Simulation summary

## Ca1 Mg1 Rb2 Sb2 in #115, neutral Rb antisite on the Ca site (Rb$_{\mathrm{Ca}}$), supercell of 24 atoms
DD-RSH-CAM results
calculated E$_{gap}$ (HOMO-LUMO): 0.000 eV
total magnetization of the cell: 1 μ_B
largest on-site spin moment: 0.154 μ_B

## Bi2 Cl2 S1 Te1 in #156, Cl-site O (O$_{\mathrm{Cl}}$) (site 1 of 2), 1-in-8 replacement
HSE06+D3(BJ) results
calculated E$_{gap}$ (HOMO-LUMO): 0.000 eV

## O7 Ru1 Y3 in #20, Ru-site Co (Co$_{\mathrm{Ru}}$), 1-in-4 replacement
DFT-HSE06 results
remark: not the ground state
calculated E$_{gap}$ (HOMO-LUMO): 1.687 eV
total magnetization of the cell: 11 μ_B
largest on-site spin moment: 1.827 μ_B

## Al4 Ga2 P3 Sb3 in #115, neutral P antisite on the Al site (P$_{\mathrm{Al}}$) (site 1 of 2), supercell of 24 atoms
PBEsol0 results
calculated E$_{gap}$ (HOMO-LUMO): 0.000 eV

## La2 O6 V1 Zn1 in #148, neutral vanadium antisite on the La site, supercell of 30 atoms
DFT-HSE06 results
calculated E$_{gap}$ (HOMO-LUMO): 2.356 eV
total magnetization of the cell: 5 μ_B
largest on-site spin moment: 1.724 μ_B

## Ba1 H1 Sb1 in #1, Sb-site Ge (Ge$_{\mathrm{Sb}}$) (7-fold site), 1-in-12 replacement
DFT-r2SCAN results
calculated E$_{gap}$ (HOMO-LUMO): 0.128 eV

## C2 Ge5 Si5 in #156, neutral Si vacancy (V$_{\mathrm{Si}}$) (next to 3 C and 1 Ge), supercell of 36 atoms
DFT-HSE06 results
calculated E$_{gap}$ (HOMO-LUMO): 0.000 eV

## In4 P3 Sb1 in #1
DFT-r2SCAN results
calculated E$_{gap}$ (HOMO-LUMO): 0.035 eV

## Al1 As4 Ga3 in #4
r²SCAN-L results
calculated E$_{gap}$ (HOMO-LUMO): 0.000 eV

## TaNbAsP in Pc, neutral As vacancy (site 2 of 2), 32-atom cell
optB88-vdW results
calculated E$_{gap}$ (HOMO-LUMO): 0.000 eV

## hexagonal WSi2 in P6222, Te substituting for W, 1 in 9
DFT-HSE06 results
calculated E$_{gap}$ (HOMO-LUMO): 0.000 eV

## Ga4Al4Se7S in P3m1, neutral Al vacancy (site 2 of 4), 48-atom cell
RS-DDH results
calculated E$_{gap}$ (HOMO-LUMO): 0.000 eV

## Hf3 S5 Te3 Zr1 in #6, neutral S vacancy (V$_{\mathrm{S}}$) (site 2 of 5), supercell of 24 atoms
r²SCANh results
remark: doubtful: the moment doesn't fit the electron count, so bands are partly filled on this k-mesh
calculated E$_{gap}$ (HOMO-LUMO): 0.000 eV
total magnetization of the cell: 1.5 μ_B
largest on-site spin moment: 0.228 μ_B

## In3 N6 Sc2 Y1 in #123, Y-site Zr (Zr$_{\mathrm{Y}}$), 1-in-4 replacement
DFT-HSE06 results
calculated E$_{gap}$ (HOMO-LUMO): 0.000 eV

## Ag1 S2 Ta1 in #194, neutral Ta vacancy (V$_{\mathrm{Ta}}$), supercell of 32 atoms
DFT-r2SCAN results
remark: doubtful: the moment doesn't fit the electron count, so bands are partly filled on this k-mesh
calculated E$_{gap}$ (HOMO-LUMO): 0.000 eV

## tetragonal double perovskite Cs$_{2}$AgAuCl$_{6}$
DFT-r2SCAN results
remark: doubtful: two programs disagree under PBEsol
calculated E$_{gap}$ (HOMO-LUMO): 0.648 eV

## Mo2 S1 Te7 W2 in #156, W-site Nb (Nb$_{\mathrm{W}}$) (next to 6 Te), 1-in-6 replacement
rVV10 results
calculated E$_{gap}$ (HOMO-LUMO): 0.000 eV

## Cl1 K1 Mo1 O5 P1 in #129
HISS results
calculated E$_{gap}$ (HOMO-LUMO): 3.653 eV

## In1 N1 Ti3 in #221, Ti-site Si (Si$_{\mathrm{Ti}}$), 1-in-24 replacement
DFT-HSE06 results
remark: doubtful: the moment doesn't fit the electron count, so bands are partly filled on this k-mesh
calculated E$_{gap}$ (HOMO-LUMO): 0.000 eV
total magnetization of the cell: 3.25 μ_B
largest on-site spin moment: 0.649 μ_B

## Cu1 Ga1 Rh1 Ta1 in #216, neutral Ta vacancy (V$_{\mathrm{Ta}}$), supercell of 32 atoms
DFT-PBEsol results
calculated E$_{gap}$ (HOMO-LUMO): 0.000 eV
calculated max. energy gap near E$_{F}$: 0.226 eV

## S6 Sn1 Ti1 Zr1 in #156, Ti-site Ta (Ta$_{\mathrm{Ti}}$), 1-in-4 replacement
DFT (LDA) results
calculated E$_{gap}$ (HOMO-LUMO): 0.000 eV

## Ga2 In1 P3 in #3, neutral P vacancy (V$_{\mathrm{P}}$) (next to 3 Ga and 1 In), supercell of 24 atoms
DFT-HSE06 results
remark: doubtful: a missing or small moment may come from starting with too little spin, or none
calculated E$_{gap}$ (HOMO-LUMO): 0.000 eV
total magnetization of the cell: 0.000 μ_B
largest on-site spin moment: 0.000 μ_B

## calcium tungstate (CaWO$_{4}$) in #15, W-site Co (Co$_{\mathrm{W}}$), 1-in-4 replacement
AK13 results
calculated E$_{gap}$ (HOMO-LUMO): 0.437 eV

## Ag2 O4 Si1 Zn1 in #7, Si-site Pb (Pb$_{\mathrm{Si}}$), 1-in-4 replacement
GW (G0W0 from PBEsol) results
calculated E$_{gap}$ (HOMO-LUMO): 0.873 eV

## Al3 Cr1 O8 Zn2 in #166, Cr-site Mn (Mn$_{\mathrm{Cr}}$), 1-in-4 replacement
r²SCAN+rVV10 results
calculated E$_{gap}$ (HOMO-LUMO): 0.799 eV

## Ge1 Si6 in #166, neutral Cu interstitial (Cu$_{\mathrm{i}}$), supercell of 42 atoms
DFT-PBEsol results
calculated E$_{gap}$ (HOMO-LUMO): 0.000 eV

## germanium-III, Ni substitutional (Ni$_{\mathrm{Ge}}$) (site 1 of 2), 1-in-48 replacement
GFN1-xTB (tight binding) results
calculated E$_{gap}$ (HOMO-LUMO): 0.000 eV

## In5Ga3Se5S3 in Cm, Cd substituting for In (site 3 of 5), 10% Cd
HSEsol results
calculated E$_{gap}$ (HOMO-LUMO): 0.000 eV

## InGa6AsSb6 in Cm, neutral Sb vacancy (site 3 of 6), 42-atom cell
SCAN+rVV10 results
calculated E$_{gap}$ (HOMO-LUMO): 0.000 eV

## Pt2 Rb1 S3 in #166, Pt-site Ag (Ag$_{\mathrm{Pt}}$) (6-fold site), 1-in-8 replacement
DFT-HSE06 results
remark: doubtful: a missing or small moment may come from starting with too little spin, or none
calculated E$_{gap}$ (HOMO-LUMO): 0.000 eV

## Al1 O6 Sc1 Zn3 in #160, neutral Al antisite on the Zn site (Al$_{\mathrm{Zn}}$) (site 2 of 3), supercell of 33 atoms
DFT-HSE06 results
calculated E$_{gap}$ (HOMO-LUMO): 0.000 eV

## Pb5 S5 Se1 Sn1 in #6, neutral S vacancy (V$_{\mathrm{S}}$) (site 3 of 5), supercell of 24 atoms
GW (G0W0 from r²SCAN) results
calculated E$_{gap}$ (HOMO-LUMO): 0.221 eV